Simulation summary

Formula  Space group  System  Functional  Remark  Result
hexagonal La₂O₃  -  interstitial Al diffusion, q = +1  r2SCAN meta-GGA  The lowest form's or the saddle's largest moves, in the smaller cell and then in HSE06, add up to over 0.8 Å, so HSE06's value is less sure  migration barrier in the (0 0 1) plane 1.10 eV; upper-bound migration barrier for 3D percolation 1.84 eV
4H-SiC  -  migration of the O_C–V_C pair, q = +2  r2SCAN meta-GGA  this method missed its lab check  migration barrier in the (0 0 1) plane 4.14 eV
YOF  R-3m  Hf migration by the interstitial mechanism, rhombohedral, charge +2, unpaired electrons: 2  r2SCAN meta-GGA  If the spin changes on the way, to 0 unpaired electrons, the barrier in r2SCAN could be as low as 3.91 eV  migration barrier in the (0 0 1) plane 4.03 eV; upper-bound migration barrier for 3D percolation 4.58 eV
HgCdTe2  P-4m2  Te migration by the vacancy mechanism, charge: -2, path: the easiest  HSE06 on a learned potential's paths  -  activation barrier for hopping 1.00 eV
In4 Se3  Pnnm, orthorhombic  interstitial Se diffusion, path: the easiest  r²SCAN+rVV10 on a learned potential's paths  -  activation barrier for hopping 0.75 eV
BN  -  Cr migration by the interstitial mechanism, zinc-blende, charge 0  RPA+ on HSE06's orbitals  At the highest saddle the closed shell isn't the lowest electronic state; In earlier runs, with structures that HSE06 relaxed itself, its barrier was 4.14 eV, so r2SCAN's may not suit this or the later methods; this method missed its lab check  migration energy for three-dimensional diffusion 4.29 eV
bulk 2H-WSe₂  -  interstitial Si diffusion, q = 0  r2SCAN meta-GGA  -  migration barrier in the (0 0 1) plane 1.35 eV; upper-bound migration barrier for 3D percolation 1.48 eV
bulk 2H-MoS₂  -  interstitial Zn diffusion, q = 0  HSE06 hybrid DFT  this method missed its lab check  migration barrier in the (0 0 1) plane 0.94 eV
Hf9 Se1 W4  P6₃/mmc, hexagonal  interstitial Se diffusion, path: the easiest  r²SCAN on a learned potential's paths  -  activation barrier for hopping 2.53 eV
rock-salt RbI  -  I vacancy (V_I) diffusion, q = +1  RPA+ on HSE06's orbitals  -  single-hop diffusion barrier at the shortest hop distance of 5.23 Å 0.66 eV
rock-salt MgO  -  interstitial F diffusion, q = +1  RPA+ on r²SCAN's orbitals  At the highest saddle the closed shell isn't the lowest electronic state; this method missed its lab check  migration energy for three-dimensional diffusion 2.75 eV
zircon-type HfSiO₄  -  interstitial Co diffusion, q = +1, unpaired electrons: 2  r2SCAN meta-GGA  By the program's test, r2SCAN's top is a crossing of two electronic states, and not a smooth saddle  E_mig along [0 0 1] 0.64 eV; upper-bound migration barrier for 3D percolation 2.34 eV
θ-Al₂O₃  -  interstitial P diffusion, q = -1  HSE06 hybrid DFT  The lowest form's or the saddle's largest moves, in the smaller cell and then in HSE06, add up to over 0.8 Å, so HSE06's value is less sure  E_mig along [0 1 0] 0.61 eV
ordered InAs₀.₈₇₅P₀.₁₂₅  F-43m, cubic  In vacancy (V_In) diffusion, ion charge: 3, path: the easiest  HSE06 on a learned potential's paths  -  activation barrier for hopping 1.75 eV
tetragonal SrTiO₃  -  interstitial F diffusion, q = -1  RPA+ on HSE06's orbitals  this method missed its lab check  migration barrier in the (1 1 0) plane 0.96 eV
O16 Ru7 Ti1  Immm, orthorhombic  O vacancy (V_O) diffusion, path: the easiest  r²SCAN on a learned potential's paths  -  activation barrier for hopping 1.47 eV
zinc-blende GaP  -  interstitial Br diffusion, q = +1  r2SCAN meta-GGA  -  migration barrier in all three dimensions 1.06 eV
orthorhombic YF₃  -  Y vacancy (V_Y) diffusion, q = -3  HSE06 hybrid DFT  not checked against measurements  single-hop diffusion barrier at the shortest hop distance of 3.59 Å 2.65 eV
ZnTe  -  Ga migration by the interstitial mechanism, zinc-blende, charge +1  HSE06 hybrid DFT  this method missed its lab check  migration energy for three-dimensional diffusion 1.23 eV
ZnS  -  Pt migration by the interstitial mechanism, zinc-blende, charge 0  HSE06 hybrid DFT  this method missed its lab check  migration energy for three-dimensional diffusion 1.04 eV
GaN  -  N migration by the vacancy mechanism, wurtzite, charge +3  RPA+ on r²SCAN's orbitals  not checked against measurements  single-hop diffusion barrier at the shortest hop distance of 3.18 Å 2.92 eV
bixbyite In₂O₃  -  interstitial Mn diffusion, q = +3, unpaired electrons: 4  HSE06 hybrid DFT  r2SCAN's barrier changed by +0.40 eV from the smaller supercell to the larger, so it may not be converged in the cell's size; r2SCAN's value in the smaller cell, where this and the later corrections are taken, differs from the larger cell's by 0.40 eV; this method missed its lab check  migration energy for three-dimensional diffusion 0.74 eV
ZrSiO4  -  Ni migration by the interstitial mechanism, zircon-type, charge +2, unpaired electrons: 2  r2SCAN meta-GGA  this method missed its lab check  migration energy E_m parallel to [0 0 1] 0.79 eV
HfO2  Pca21  Ta migration by the interstitial mechanism, polar orthorhombic, charge +5  r2SCAN meta-GGA  -  E_mig along [0 0 1] 2.53 eV; upper bound on the migration barrier in the (0 1 0) plane 2.99 eV; upper-bound migration barrier for 3D percolation 3.71 eV
wurtzite BeO  -  interstitial Na diffusion, q = +1  RPA+ on HSE06's orbitals  this method missed its lab check  migration barrier in the (0 0 1) plane 0.66 eV
diamond-cubic Si  -  migration of the C_Si–V_Si pair, q = -1, unpaired electrons: 1  RPA+ on r²SCAN's orbitals  r2SCAN's gap at that k-point is only 0.47 eV in one structure, and the RPA is unsure at small gaps; The program warned of lost_moment; this method missed its lab check  migration energy for three-dimensional diffusion 2.70 eV
ZrO2  P21/c  Cu migration by the interstitial mechanism, monoclinic, charge +1  HSE06 hybrid DFT  -  migration barrier in the (1 0 0) plane 1.68 eV
wurtzite ZnO  -  migration of the Ti_Zn–V_Zn pair, q = 0  RPA+ on HSE06's orbitals  this method missed its lab check  migration barrier in the (0 0 1) plane 1.46 eV
WS2  -  B migration by the interstitial mechanism, bulk 2H, charge -1  RPA+ on HSE06's orbitals  The program warned of gap_may_close; this method missed its lab check  migration barrier in the (0 0 1) plane 1.48 eV
β-Ga₂O₃  -  interstitial Ar diffusion, q = 0  RPA+ on r²SCAN's orbitals  this method missed its lab check  migration energy E_m parallel to [0 1 0] 0.33 eV
CdTe  -  Cl migration by the vacancy mechanism, zinc-blende, on Te's site, paired with a vacancy of Te, charge +3  RPA+ on HSE06's orbitals  The guest and the vacancy have formal charges of one sign, so they may repel, and be kept together only by the definition; The lowest form's or the saddle's largest moves, in the smaller cell and then in HSE06, add up to over 0.8 Å, so HSE06's value is less sure; this method missed its lab check  migration energy for three-dimensional diffusion 1.13 eV
ordered zinc-blende Si₀.₅Ge₀.₅  -  interstitial Be diffusion, q = +2  HSE06 hybrid DFT  -  migration barrier in all three dimensions 0.06 eV